SrMn2SbBi (P3m1) by MACE-MPA-0 (machine-learned potential) => lowest optical phonon at the zone centre (negative if imaginary) 54.89 cm⁻¹
rock-salt SnP (Fm-3m), -4.5% uniaxial strain along [001] by MACE-MPA-0 (machine-learned potential) => lowest optical phonon at the zone centre (negative if imaginary) 80.88 cm⁻¹
In4Ga4S3Se5 (P3m1) by PET-OMat-S+D3(BJ) (machine-learned potential) => lowest optical phonon at the zone centre (negative if imaginary) 12.12 cm⁻¹
LiBaAs (P-6m2), -1.2% biaxial strain in the (0001) plane by DFT-r2SCAN (remark: doubtful) => lowest optical phonon at the zone centre (negative if imaginary) 85.49 cm⁻¹
C15 ScAl2, (001) in-plane biaxial strain of +4.5% by DFT-PBEsol => lowest optical phonon at the zone centre (negative if imaginary) 132.7 cm⁻¹
Pb3Si (P63mc) by DFT-PBE => lowest optical phonon at the zone centre (negative if imaginary) 14.13 cm⁻¹
CrNbN2 (P-6m2) by MACE-MPA-0 (machine-learned potential) (remark: not the ground state) => lowest optical phonon at the zone centre (negative if imaginary) 62.64 cm⁻¹
Ti3VO8 (C2/m) by SevenNet-0 (machine-learned potential) => lowest optical phonon at the zone centre (negative if imaginary) -74.83 cm⁻¹
hcp copper (P63/mmc), (11-20) in-plane biaxial strain of -1.2% by ADP (force field) => lowest optical phonon at the zone centre (negative if imaginary) 113.9 cm⁻¹
D03 triiron aluminide, keeping the Fe3Ga lattice by DFT-r2SCAN => lowest optical phonon at the zone centre (negative if imaginary) 178.1 cm⁻¹
MoSTe, two-dimensional crystal, both in-plane lattice constants changed by -2% by PET-OMat-S (machine-learned potential) => lowest optical phonon at the zone centre (negative if imaginary) 157.4 cm⁻¹
AgSbSeTe (P3m1), +1% biaxial strain in the (0001) plane by MACE-MPA-0 (machine-learned potential) => lowest optical phonon at the zone centre (negative if imaginary) 42.17 cm⁻¹
Pb2SSe (P2/m), -1% biaxial strain in the (010) plane by PET-MAD-S 1.6 (machine-learned potential) => lowest optical phonon at the zone centre (negative if imaginary) 27.35 cm⁻¹
silica (SiO2) (Pna21), under uniaxial strain of +0.8% in the [001] direction by BKS (force field) (remark: doubtful: it relaxed to a cell whose proportions differ from the given one's by over 8%) => lowest optical phonon at the zone centre (negative if imaginary) -46.70 cm⁻¹
CsCl-type cesium bromide, (110) in-plane biaxial strain of -1.2% by PET-OMAD-S (machine-learned potential) => lowest optical phonon at the zone centre (negative if imaginary) 65.77 cm⁻¹
VHf2NbO8 (I-4) by PET-OMat-S (machine-learned potential) => lowest optical phonon at the zone centre (negative if imaginary) -69.27 cm⁻¹